Simulation summary

tetragonal yttrium manganese cobalt germanide YMnCoGe2 (I-4m2) by DFT (r2SCAN) (remark: doubtful: it includes the strain energy of another functional's geometry) -> formation energy per atom -0.6 eV per atom
tetragonal V6MoRu intermetallic (P4/mmm) by hybrid DFT (HSE06) (remark: doubtful: it includes the strain energy of another functional's geometry) -> formation energy per atom -0.3 eV per atom
rhombohedral Sr2AsBr (R-3m) by hybrid DFT (HSE06) -> formation energy per atom -1.8 eV per atom
orthorhombic Nb2WCo5Ni4 intermetallic (Pmm2) by SevenNet-l3i5 (machine-learned potential) -> formation energy per atom -0.1 eV per atom
orthorhombic NiTeMoO6 (P21212) by DFT (r2SCAN) (remark: not the ground state; doubtful: it includes the strain energy of another functional's geometry) -> formation energy per atom -1.6 eV per atom
orthorhombic cobalt chromium antimonide CoCrSb (Pnma) by DFT (r2SCAN) (remark: doubtful) -> formation energy per atom 0.2 eV per atom
cubic cesium thallium ruthenium chloride CsTlRuCl6 (F-43m) by DFT (PBEsol) -> formation energy per atom -1.1 eV per atom
tetragonal rubidium potassium cadmium oxide RbKCdO2 (I4mm) by DFT (PBEsol) -> formation energy per atom -1.1 eV per atom